DFT results

Mn substituting for Si at the (113) twin boundary in C54 TiSi2, solute density 2.79 per nm², axis labels chosen so that a < b < c by r²SCAN + Landauer transport (remark: this method missed its lab check on pure metals' clean boundaries; the solute changed the boundary's structure; may not be converged) -> RA_doped − RA_clean 0.28 fΩ m², RA product 1.96 fΩ m², mean reflection coefficient for electrons 54.0 %, Landauer–Büttiker conductance per unit area 0.2760 ×10¹⁵ S/m²